Simulation summary

Crystal & Space group & System & Method & Remark & Result \\
\hline
the gas-phase reaction [Sn(OEt)2]2 → 2 Sn(OEt)2 & - & - & ωB97M-V//PBE0-D3(BJ) & not checked against measurements & dissociation enthalpy at 298 K 175.9 kJ/mol; Gibbs energy of reaction at 298 K and 1 bar 116 kJ/mol; Gibbs energy of reaction at 500 K and 1 bar 74 kJ/mol; Gibbs energy of reaction at 700 K and 1 bar 33 kJ/mol \\
zirconium silicate & I4_1/amd, tetragonal & substitutional scandium impurity at the zirconium site, optimal growth conditions for doping, Sc at -8.22 eV and Zr at -9.29 eV on a chemical-potential scale where the pure elements are 0 & r2SCAN with HSE06 band edges + a polaron self-interaction correction & not checked against measurements & formation energy with Fermi level at valence band top (charge 0) 2.17 eV \\